Calculated properties

According to r²SCAN, Sc2MgIn5 (Amm2) has a mean Bader charge on scandium atoms of 1.34 e, a mean Bader charge on magnesium atoms of 1.40 e and a mean Bader charge on indium atoms of -0.82 e.
At the r²SCAN level, Ni9IrGa2 (P4/mmm) shows a mean Bader charge on nickel atoms of -0.04 e, a mean Bader charge on iridium atoms of -0.50 e and a mean Bader charge on gallium atoms of 0.43 e.